## the second transition state in the aqueous cleavage of the Si-O bond of SiF3-OSn(OH)3 (a cluster model of a silicate of Sn) by F⁻, 3 further explicit waters, etchant at 1 mol/L, associative path; at this point: 2 H transfers
ωB97M-V/SMD//B3LYP-D4 results
Wiberg index of the scissile Si–O bond to the leaving group: 0.74
IAO net charge q(Si) of the central atom: 2.03 e
partial charge on the leaving oxygen from intrinsic atomic orbital analysis: -0.97 e